Computed values

[PBEsol] Si: the Si(001) surface with 1 Cl, 1 P and 4 H added, structure f27fd7: energy relative to the initial configuration = -1.12 eV